Computed values

Within PBEsol, InAg5Au6 (space group Immm) is found to have a bulk modulus K of 140 GPa.